Relaxed structures from a DFT study of Cr on Ga's site at the Ga core of the perfect 60° dislocation in GaAs (F-43m)

They can include metastable forms and reference structures, such as a clean host or a free molecule. Learned potentials proposed many of the starting structures, and made any amorphous part.

The defect in the dipole's cell (As288CrGa287, net moment 3 μB), relaxed in r2SCAN:
576
Lattice="18.9511 -19.7375 -0.8986 22.6495 19.7375 0.508 0 0 16.0337" pbc="T T T"
As 24.822 -0.434 -0.232
As 23.013 -3.714 0.003
Ga 18.336 -2.881 -0.015
Ga 25.317 -2.873 0.008
As 20.873 -7.012 0.127
Ga 23.175 -6.181 0.125
As 16.101 -3.753 0.079
As 20.648 -16.87 0.219
Ga 23.036 -16.061 0.23
As 25.607 -10.284 0.236
Ga 20.939 -9.481 0.218
As 27.949 -6.923 0.199
Ga 16.271 -6.194 0.215
As 30.333 -3.436 0.187
Ga 16.125 -16.037 0.274
As 16.278 -13.584 0.332
As 23.211 -13.607 0.279
Ga 25.56 -12.777 0.262
Ga 18.584 -12.748 0.272
As 18.627 -10.292 0.27
Ga 27.951 -9.443 0.271
Ga 30.292 -5.993 0.268
Ga 14.081 -9.478 0.386
As 14.015 -7.057 0.387
Ga 11.644 -3.017 0.416
As 11.137 -0.642 0.387
As 11.795 -10.287 0.512
Ga 32.873 -2.738 0.495
Ga 9.476 -6.369 0.622
As 7.163 -7.05 0.728
As 9.471 -3.987 0.746
As 40.426 -0.439 0.669
As 33.501 -0.318 0.74
Ga 35.913 0.446 0.697
As 36.462 2.868 0.842
Ga 5.169 -2.861 0.88
Ga 32.141 3.971 1.01
Ga 34.45 7.045 0.964
As 5.708 -0.445 1.08
Ga 8.134 0.327 1.071
Ga 1.199 0.435 1.055
As 8.823 2.74 1.143
As 29.905 3.111 1.145
As 32.136 6.36 1.063
Ga 27.564 7.076 1.242
Ga 29.818 10.28 1.167
Ga 11.356 3.449 1.265
As 11.315 6.001 1.252
Ga 13.649 6.924 1.326
As 13.655 9.446 1.275
As 27.525 9.495 1.26
Ga 15.999 10.272 1.349
Ga 25.331 13.587 1.343
Ga 25.445 3.743 1.412
As 18.404 6.153 1.407
As 25.315 6.188 1.354
Ga 20.711 6.983 1.403
As 20.669 9.444 1.377
Ga 22.974 10.281 1.353
As 23.026 12.737 1.383
As 16.061 12.761 1.354
Ga 18.422 13.557 1.398
As 25.501 16.038 1.424
As 14.444 -0.544 1.538
As 16.251 2.835 1.458
As 23.211 2.861 1.502
Ga 18.553 3.687 1.489
As 18.619 16.021 1.461
Ga 20.995 16.862 1.47
As 21.363 -0.442 1.744
Ga 16.673 0.386 1.659
Ga 23.618 0.421 1.729
As 28.275 -0.356 1.773
As 19.521 -3.723 2.007
Ga 21.794 -2.884 1.976
As 24.385 -6.98 2.15
Ga 19.702 -6.181 2.128
As 26.601 -3.658 2.058
Ga 14.932 -2.929 2.066
Ga 28.945 -2.771 2.119
Ga 30.269 0.906 2.073
Ga 19.54 -16.026 2.23
As 22.097 -10.276 2.238
Ga 24.424 -9.457 2.226
As 17.423 -7.016 2.218
Ga 26.711 -6.139 2.18
As 17.203 -16.884 2.265
As 19.713 -13.568 2.271
Ga 22.044 -12.743 2.256
As 29.117 -10.32 2.295
Ga 17.488 -9.462 2.277
As 31.471 -6.886 2.305
Ga 15.185 -12.73 2.35
As 15.204 -10.295 2.377
Ga 12.872 -6.263 2.409
As 12.75 -3.851 2.399
Ga 10.646 -9.52 2.54
Ga 33.85 -6.122 2.453
As 34.012 -3.637 2.506
As 10.616 -7.122 2.598
Ga 36.45 -2.862 2.572
As 36.97 -0.432 2.69
Ga 39.353 0.42 2.682
Ga 6.074 -6.209 2.757
Ga 8.459 -3.096 2.793
Ga 32.572 0.732 2.789
As 6.157 -3.779 2.86
Ga 35.465 3.79 2.866
As 35.543 6.212 2.947
As 33.174 3.087 2.983
As 9.049 -0.729 3.096
As 2.271 -0.421 3.054
Ga 4.652 0.42 3.09
As 5.214 2.842 3.129
Ga 7.658 3.614 3.145
Ga 31 7.117 3.091
As 30.97 9.517 3.148
Ga 28.763 3.906 3.167
As 7.765 6.107 3.172
As 28.721 6.313 3.229
Ga 10.141 6.888 3.238
As 12.667 2.705 3.307
As 24.114 9.456 3.35
Ga 12.485 10.32 3.258
Ga 26.396 10.305 3.281
As 26.426 12.74 3.331
Ga 13.142 0.233 3.42
As 26.599 2.915 3.422
Ga 14.986 3.638 3.419
As 14.877 6.124 3.353
As 21.883 6.161 3.412
Ga 17.205 6.968 3.397
Ga 24.162 7.008 3.362
As 17.177 9.445 3.362
Ga 19.507 10.264 3.381
As 19.569 12.73 3.4
Ga 21.899 13.563 3.397
Ga 24.431 16.885 3.445
As 19.765 2.859 3.518
Ga 22.039 3.705 3.491
As 22.095 16.021 3.464
As 17.897 -0.445 3.708
Ga 20.157 0.412 3.706
Ga 27.043 0.499 3.724
As 24.823 -0.432 3.777
As 23.014 -3.708 4.012
Ga 18.336 -2.881 3.988
Ga 25.319 -2.87 4.017
As 20.873 -6.992 4.148
Ga 23.18 -6.172 4.138
As 16.1 -3.754 4.086
As 20.647 -16.862 4.227
Ga 23.028 -16.03 4.226
As 25.607 -10.276 4.243
Ga 20.928 -9.452 4.235
As 27.955 -6.92 4.21
Ga 16.27 -6.194 4.223
As 30.334 -3.434 4.195
Ga 16.126 -16.035 4.282
As 16.279 -13.581 4.341
As 23.191 -13.561 4.262
Ga 25.555 -12.768 4.267
Ga 18.584 -12.741 4.282
As 18.626 -10.285 4.278
Ga 27.951 -9.44 4.28
Ga 30.296 -5.991 4.278
Ga 14.073 -9.478 4.396
As 14.014 -7.057 4.395
Ga 11.643 -3.017 4.424
As 11.137 -0.642 4.396
As 11.79 -10.288 4.522
Ga 32.874 -2.737 4.503
Ga 9.475 -6.37 4.629
As 7.163 -7.051 4.736
As 40.426 -0.437 4.677
As 33.503 -0.317 4.748
Ga 35.915 0.446 4.705
As 9.47 -3.988 4.754
Ga 5.17 -2.864 4.893
As 36.464 2.869 4.85
Ga 32.14 3.971 5.019
Ga 34.449 7.044 4.973
As 5.711 -0.45 5.095
Ga 8.136 0.326 5.08
Ga 1.199 0.44 5.063
As 32.135 6.36 5.072
As 8.824 2.74 5.154
As 29.904 3.111 5.153
Ga 29.82 10.28 5.176
Ga 11.357 3.448 5.275
As 11.315 6.001 5.262
Ga 13.65 6.924 5.336
Ga 27.565 7.076 5.251
As 13.653 9.446 5.284
As 27.527 9.496 5.269
Ga 25.447 3.745 5.421
As 18.405 6.155 5.415
As 25.316 6.19 5.362
Ga 20.711 6.984 5.411
As 20.669 9.445 5.386
Ga 15.999 10.272 5.358
Ga 22.974 10.281 5.362
As 23.027 12.737 5.392
As 16.06 12.761 5.363
Ga 18.422 13.557 5.407
Ga 25.331 13.586 5.353
As 25.502 16.037 5.434
As 14.444 -0.543 5.545
As 16.25 2.841 5.464
As 23.212 2.863 5.511
Ga 18.554 3.689 5.496
As 18.619 16.021 5.469
Ga 20.995 16.864 5.478
Ga 16.67 0.394 5.661
Ga 23.619 0.424 5.737
As 21.363 -0.436 5.752
As 28.276 -0.355 5.781
As 19.516 -3.71 6.015
Ga 21.793 -2.877 5.984
Ga 19.698 -6.165 6.141
As 26.603 -3.655 6.067
Ga 14.93 -2.928 6.072
Ga 28.947 -2.769 6.127
Ga 30.27 0.906 6.081
Ga 19.54 -16.021 6.238
As 22.092 -10.263 6.246
Ga 24.421 -9.451 6.235
As 17.422 -7.01 6.228
As 24.387 -6.974 6.161
Ga 26.713 -6.136 6.189
As 17.203 -16.882 6.273
As 19.712 -13.562 6.281
Ga 22.041 -12.73 6.265
As 29.113 -10.318 6.306
Ga 17.489 -9.456 6.287
As 31.473 -6.886 6.314
Ga 15.187 -12.727 6.36
As 15.205 -10.293 6.385
Ga 12.87 -6.262 6.416
As 12.749 -3.85 6.406
Ga 33.851 -6.121 6.462
As 34.013 -3.636 6.515
Ga 10.648 -9.52 6.552
As 10.615 -7.122 6.606
Ga 36.45 -2.861 6.58
As 36.97 -0.431 6.699
Ga 39.353 0.422 6.691
Ga 6.076 -6.212 6.766
Ga 8.461 -3.097 6.802
Ga 32.573 0.732 6.796
As 6.16 -3.782 6.869
Ga 35.466 3.791 6.875
As 33.175 3.087 6.992
As 35.545 6.213 6.956
As 9.051 -0.73 7.106
As 2.27 -0.416 7.061
Ga 4.649 0.436 7.093
As 5.204 2.866 7.13
Ga 31.002 7.117 7.1
Ga 7.653 3.619 7.152
Ga 28.764 3.907 7.175
As 7.758 6.112 7.178
As 28.722 6.314 7.238
Ga 10.138 6.89 7.245
As 30.972 9.518 7.158
As 12.668 2.704 7.316
Ga 12.483 10.32 7.268
Ga 26.397 10.305 7.289
As 26.426 12.74 7.339
Ga 13.144 0.233 7.428
As 26.6 2.917 7.431
Ga 14.987 3.638 7.428
As 14.878 6.124 7.362
As 21.884 6.164 7.42
Ga 17.206 6.968 7.406
Ga 24.163 7.009 7.371
As 17.178 9.445 7.37
As 24.115 9.457 7.358
Ga 19.508 10.265 7.39
As 19.57 12.73 7.408
Ga 21.9 13.564 7.405
As 19.767 2.864 7.526
Ga 22.041 3.709 7.499
As 22.095 16.022 7.472
Ga 24.431 16.888 7.453
As 17.892 -0.423 7.711
Ga 20.159 0.418 7.714
Ga 27.044 0.501 7.732
As 24.824 -0.428 7.785
As 23.014 -3.702 8.02
Ga 25.32 -2.866 8.026
Ga 18.324 -2.849 7.982
Ga 23.176 -6.166 8.146
As 16.099 -3.748 8.092
As 20.646 -16.858 8.236
Ga 23.024 -16.019 8.238
As 20.867 -6.975 8.155
As 27.955 -6.919 8.219
Ga 16.264 -6.189 8.229
As 30.335 -3.434 8.204
Ga 16.128 -16.032 8.291
As 16.283 -13.578 8.35
As 23.184 -13.546 8.277
Ga 25.55 -12.765 8.277
Ga 18.587 -12.734 8.294
As 18.631 -10.278 8.287
As 25.597 -10.273 8.254
Ga 20.932 -9.437 8.252
Ga 27.947 -9.438 8.292
Ga 30.297 -5.991 8.287
Ga 14.085 -9.476 8.409
As 14.011 -7.054 8.403
Ga 11.645 -3.016 8.434
As 11.139 -0.642 8.405
As 11.799 -10.286 8.534
Ga 32.875 -2.737 8.512
Ga 9.476 -6.37 8.639
As 7.164 -7.052 8.746
As 40.427 -0.436 8.686
Ga 35.914 0.448 8.714
As 9.472 -3.988 8.763
As 33.502 -0.316 8.757
Ga 5.17 -2.861 8.897
As 36.465 2.87 8.859
Ga 32.143 3.973 9.028
Ga 34.453 7.046 8.983
As 5.71 -0.445 9.096
Ga 8.136 0.327 9.087
Ga 1.199 0.443 9.071
As 32.139 6.361 9.081
As 8.824 2.741 9.159
As 29.906 3.115 9.162
Ga 29.819 10.28 9.185
Ga 11.357 3.449 9.282
As 11.315 6.001 9.269
Ga 13.65 6.924 9.343
Ga 27.566 7.077 9.26
As 13.655 9.446 9.292
As 27.526 9.496 9.277
Ga 25.448 3.747 9.429
As 18.405 6.155 9.424
As 25.317 6.191 9.371
Ga 20.712 6.984 9.42
As 20.669 9.445 9.394
Ga 16 10.272 9.366
Ga 22.974 10.281 9.37
As 23.027 12.738 9.4
As 16.061 12.761 9.372
Ga 18.422 13.558 9.416
Ga 25.332 13.587 9.36
As 25.502 16.038 9.441
As 16.251 2.84 9.476
As 23.213 2.868 9.519
Ga 18.554 3.69 9.506
As 18.619 16.022 9.478
Ga 20.995 16.865 9.487
As 14.444 -0.542 9.555
Ga 16.671 0.392 9.677
Ga 23.622 0.43 9.745
As 21.366 -0.428 9.761
As 28.276 -0.354 9.79
As 19.503 -3.656 10.004
Ga 21.795 -2.868 9.991
Ga 19.672 -6.09 10.111
As 26.603 -3.654 10.074
Ga 14.933 -2.926 10.082
Ga 28.948 -2.768 10.136
Ga 30.27 0.908 10.084
Ga 19.541 -16.018 10.249
Ga 24.408 -9.448 10.25
As 17.422 -7 10.231
As 24.385 -6.971 10.167
Ga 26.713 -6.135 10.198
As 17.204 -16.881 10.282
As 19.714 -13.559 10.293
Ga 22.037 -12.708 10.289
As 29.115 -10.319 10.312
As 22.059 -10.233 10.289
Ga 17.519 -9.446 10.309
As 31.472 -6.886 10.323
Ga 15.195 -12.722 10.37
As 15.225 -10.287 10.4
Ga 12.872 -6.262 10.427
As 12.751 -3.849 10.416
Ga 33.851 -6.121 10.471
As 34.012 -3.636 10.523
Ga 10.647 -9.52 10.559
As 10.616 -7.122 10.616
Ga 36.45 -2.861 10.589
As 36.97 -0.43 10.707
Ga 39.354 0.423 10.699
Ga 6.075 -6.209 10.774
Ga 8.461 -3.096 10.81
Ga 32.572 0.734 10.806
As 6.159 -3.779 10.875
Ga 35.469 3.793 10.883
As 33.177 3.089 11
As 35.551 6.216 10.966
As 9.051 -0.729 11.113
As 2.271 -0.418 11.068
Ga 4.65 0.431 11.097
As 5.208 2.858 11.13
Ga 31.001 7.117 11.108
Ga 7.655 3.618 11.158
Ga 28.763 3.906 11.184
As 7.76 6.11 11.183
As 28.722 6.313 11.246
As 30.971 9.517 11.166
As 12.667 2.705 11.324
Ga 10.138 6.888 11.252
Ga 12.484 10.32 11.275
Ga 26.396 10.306 11.297
As 26.426 12.741 11.347
Ga 13.143 0.233 11.438
As 26.599 2.915 11.44
Ga 14.986 3.639 11.438
As 14.877 6.125 11.371
As 21.884 6.163 11.429
Ga 17.205 6.968 11.414
Ga 24.163 7.009 11.379
As 17.178 9.445 11.379
As 24.114 9.457 11.366
Ga 19.508 10.265 11.398
As 19.57 12.73 11.417
Ga 21.9 13.564 11.414
As 19.766 2.863 11.535
Ga 22.04 3.707 11.508
As 22.096 16.022 11.48
Ga 24.432 16.887 11.46
As 17.896 -0.435 11.73
Ga 20.158 0.416 11.724
Ga 27.044 0.498 11.742
As 24.822 -0.431 11.793
As 23.013 -3.702 12.028
Ga 18.332 -2.867 12.011
Ga 25.321 -2.869 12.034
As 20.822 -6.943 12.078
Ga 23.157 -6.17 12.143
As 16.1 -3.75 12.104
As 20.648 -16.864 12.242
Ga 23.029 -16.033 12.237
As 27.952 -6.922 12.227
Ga 16.27 -6.19 12.238
As 30.334 -3.435 12.213
Ga 16.132 -16.031 12.299
As 23.192 -13.569 12.277
Ga 25.552 -12.771 12.282
Ga 18.599 -12.726 12.309
As 18.696 -10.267 12.297
As 25.602 -10.28 12.258
Cr 20.985 -9.371 12.332
Ga 27.947 -9.442 12.297
Ga 30.294 -5.993 12.296
As 16.291 -13.574 12.36
Ga 14.08 -9.476 12.411
As 14.015 -7.054 12.413
Ga 11.645 -3.016 12.442
As 11.138 -0.641 12.415
As 11.795 -10.287 12.54
Ga 32.874 -2.737 12.521
Ga 9.476 -6.369 12.647
As 40.427 -0.438 12.693
Ga 35.915 0.448 12.722
As 7.163 -7.05 12.753
As 9.472 -3.987 12.772
As 33.503 -0.316 12.765
Ga 5.17 -2.86 12.905
As 36.467 2.872 12.867
Ga 32.141 3.971 13.036
Ga 34.451 7.045 12.99
As 5.71 -0.445 13.103
Ga 8.136 0.327 13.095
Ga 1.199 0.439 13.078
As 32.137 6.36 13.089
As 8.823 2.741 13.167
As 29.905 3.111 13.17
Ga 29.818 10.28 13.192
Ga 11.356 3.449 13.29
As 11.314 6.001 13.277
Ga 27.564 7.076 13.268
As 13.655 9.446 13.3
As 27.525 9.496 13.285
Ga 25.446 3.744 13.438
As 18.405 6.155 13.432
As 25.316 6.189 13.379
Ga 13.649 6.924 13.352
Ga 20.711 6.984 13.429
As 20.669 9.445 13.403
Ga 16 10.272 13.374
Ga 22.974 10.281 13.378
As 23.027 12.737 13.408
As 16.061 12.761 13.38
Ga 18.422 13.557 13.424
Ga 25.331 13.587 13.368
As 25.502 16.039 13.449
As 16.25 2.839 13.485
As 23.211 2.862 13.528
Ga 18.553 3.689 13.515
As 18.619 16.021 13.486
Ga 20.995 16.863 13.494
As 14.445 -0.542 13.564
Ga 16.671 0.391 13.687
As 21.362 -0.439 13.769
As 28.274 -0.359 13.799
Ga 23.618 0.422 13.755
As 19.519 -3.714 14.033
Ga 21.794 -2.88 14.003
Ga 19.701 -6.174 14.141
As 26.598 -3.663 14.083
Ga 14.933 -2.927 14.092
Ga 28.943 -2.774 14.144
Ga 30.269 0.904 14.095
As 17.423 -7.012 14.242
As 24.366 -6.996 14.167
Ga 26.697 -6.148 14.202
As 17.201 -16.888 14.291
Ga 19.537 -16.034 14.257
As 19.717 -13.582 14.302
Ga 22.064 -12.807 14.319
As 22.095 -10.375 14.273
As 29.116 -10.32 14.319
Ga 17.505 -9.459 14.297
Ga 24.404 -9.482 14.255
As 31.472 -6.887 14.331
Ga 15.189 -12.728 14.375
As 15.214 -10.294 14.397
Ga 12.873 -6.263 14.435
As 12.751 -3.85 14.425
Ga 33.85 -6.122 14.479
As 34.012 -3.637 14.531
Ga 10.646 -9.52 14.566
As 10.616 -7.122 14.624
Ga 36.449 -2.862 14.597
As 36.969 -0.432 14.715
Ga 39.352 0.418 14.707
Ga 6.074 -6.209 14.782
Ga 8.46 -3.096 14.818
Ga 32.572 0.732 14.814
As 6.158 -3.779 14.884
Ga 35.467 3.791 14.891
As 33.175 3.087 15.008
As 35.546 6.213 14.972
As 9.048 -0.729 15.122
As 2.27 -0.419 15.076
Ga 4.65 0.43 15.106
As 5.207 2.855 15.14
Ga 31 7.117 15.116
Ga 7.654 3.616 15.167
Ga 28.762 3.905 15.192
As 7.761 6.108 15.192
As 30.97 9.518 15.174
As 12.666 2.705 15.332
As 28.721 6.312 15.254
Ga 10.138 6.888 15.261
Ga 12.484 10.319 15.283
Ga 26.395 10.305 15.306
Ga 13.143 0.233 15.446
As 26.599 2.914 15.448
Ga 14.986 3.638 15.446
As 14.877 6.124 15.379
As 21.883 6.161 15.438
Ga 17.205 6.967 15.423
Ga 24.162 7.007 15.388
As 17.178 9.445 15.387
As 24.114 9.456 15.375
Ga 19.508 10.264 15.407
As 19.57 12.73 15.425
As 26.426 12.74 15.356
Ga 21.9 13.564 15.422
As 19.765 2.859 15.544
Ga 22.039 3.704 15.517
As 22.095 16.021 15.488
Ga 24.432 16.887 15.469
As 17.898 -0.445 15.735
Ga 20.157 0.412 15.733
Ga 27.042 0.497 15.749
